Simulation summary

Within r²SCAN, TbZrSe2 (space group R-3m, #166) is found to have an incompressibility of 91 GPa.
GaGeCN (space group P3m1) was studied in r²SCAN, where its incompressibility equals 192 GPa.
Within r2SCAN+U, Mg4W2O9 (space group C2/c, #15) is found to have an incompressibility of 158 GPa.
Fe6Ga2GeAsTe6 (space group P3m1, #156) was studied in r²SCAN, where its incompressibility equals 30 GPa.
Within r²SCAN, CsAsO3 (space group P-421c, #114) is found to have an incompressibility of 20 GPa.
Within r²SCAN, Ra3Pd2S (space group Cmmm, #65) is found to have an incompressibility of 31 GPa.
KDyTe2 (space group R-3m) was studied in r2SCAN+rVV10, where its incompressibility equals 33 GPa.
Within r²SCAN, LaSiAsPH (space group Pca21) is found to have an incompressibility of 66 GPa.
MgBe2S3 (space group Cc) was studied in r2SCAN+rVV10, where its incompressibility equals 83 GPa.
AcMgAl3 (space group I-4m2) was studied in r²SCAN, where its incompressibility equals 62 GPa.
V3MoO6 (space group R3, #146) was studied in r2SCAN+U, where its incompressibility equals 216 GPa.
Within PBEsol, Re2CoGaGe4 (space group Pnn2, #34) is found to have an incompressibility of 186 GPa.
Lu2PSe (space group P63/mmc, #194) was studied in r2SCAN+rVV10, where its incompressibility equals 95 GPa.
Within r2SCAN+rVV10, SiOF6 (space group Cm, #8) is found to have an incompressibility of 10 GPa.
CuGaAlF7 (space group Cc, #9) was studied in r2SCAN+D4, where its incompressibility equals 33 GPa.
Within r²SCAN, Zn3BeS4 (space group P-43m) is found to have an incompressibility of 83 GPa.
MgHg2CdTe4 (space group I-42m, #121) was studied in r2SCAN+rVV10, where its incompressibility equals 42 GPa.
Within r2SCAN+rVV10, KAg3Sn4Ge3Si3As12 (space group R3) is found to have an incompressibility of 44 GPa.
Within r²SCAN, Ca3Mg2Al4Si4P2 (space group C2/m) is found to have an incompressibility of 63 GPa.
Within r2SCAN+rVV10, YThBi3Te (space group P4/nmm, #129) (without spin polarization) is found to have an incompressibility of 68 GPa.
Within r2SCAN+U, HoCuO3 (space group Pnma, #62) is found to have an incompressibility of 193 GPa.
Within r2SCAN+rVV10, TiSeS (space group F-43m, #216) is found to have an incompressibility of 53 GPa.
NaAg3Ti2Se6 (space group P31m) was studied in r2SCAN+rVV10, where its incompressibility equals 67 GPa.
SrB2O4 (space group Pbca, #61) was studied in r²SCAN, where its incompressibility equals 76 GPa.
Within r²SCAN, PtHfO4 (space group Cmmm, #65) is found to have an incompressibility of 243 GPa.
VReN4H4 (space group Pmma, #51) was studied in r2SCAN+rVV10, where its incompressibility equals 87 GPa.
FeCo10B3 (space group Fm-3m, #225) was studied in r²SCAN, where its incompressibility equals 224 GPa.
chalcopyrite BeSiN2 (space group I-42d) was studied in r2SCAN+rVV10, where its incompressibility equals 241 GPa.
Ba2FeWO6 (space group I4/mmm) was studied in r2SCAN+U, where its incompressibility equals 136 GPa.
Within r²SCAN, MnNiAl2 (space group Pmma) is found to have an incompressibility of 116 GPa.
RuBO3 (space group R-3c) was studied in r²SCAN, where its incompressibility equals 229 GPa.
Within r2SCAN+rVV10, C4H11NBr2 (space group Pnma) is found to have an incompressibility of 14 GPa.